DFT results

rev-vdW-DF2//r2SCAN+rVV10 run on hydroxylated (101) surface of α-cristobalite SiO2, 4.9 OH nm⁻², all single silanols, reaction O-SbCl2* + H → O-SbCl* + HCl (ligand's removal by a hydrogen atom; following O-H* + SbCl3 → O-SbCl2* + HCl; the grafted Sb is bonded to one O of the surface), 1.63 nm² cell (remark: not checked against measurements) finished: adsorption energy before reaction (negative if bound) = -0.10 eV, energy change on going from the separated reactants to the separated products = -0.75 eV, overall reaction energy at the best site found, separated reactants to separated products = -0.90 eV, energy of the adsorbed products relative to the separated reactants, before desorption = -1.13 eV, energy required to desorb the gaseous product = 0.38 eV